{"compound": "zirconia", "space_group": "Pca2₁", "system": "substitutional Nb on the Zr site", "method": "r2SCAN", "remark": "the spin is unsure", "m_loc(Nb), q = -4, PAW-sphere projection [μB]": 0.75}